Calculated properties

| crystal | space group | method | result |
|---|---|---|---|
| Ca2NiPd3Sn4 | P-4m2 | r2SCAN meta-GGA | plasma frequency 4.97 eV; rms Fermi velocity 6.76 ×10⁵ m/s; resistivity times mean free path 13.9 ×10⁻¹⁶ Ω m²; lowest plasma frequency 3.18 eV; highest plasma frequency 5.65 eV; resistivity times mean free path along best axis 10.6 ×10⁻¹⁶ Ω m² |
| Zr₂BSe | R-3m | r2SCAN meta-GGA | reflectance (450 nm) 39 %; reflectance (550 nm) 38 %; reflectance (633 nm) 42 %; reflectance (650 nm) 43 % |
| ScPdAgAu | I-4m2 | r2SCAN meta-GGA | unscreened plasma energy of free electrons 4.49 eV; least unscreened plasma energy over polarisations 4.32 eV; lowest plasmon 10.10 eV; sunlight absorbed by an opaque piece 46 %; daylight through a 10 nm film 27 %; width of hyperbolic range 0.00 eV |
| V₅Ni | Cmmm | r2SCAN meta-GGA | log moment slope with log volume 10.5; hydrostatic bulk modulus 180 GPa |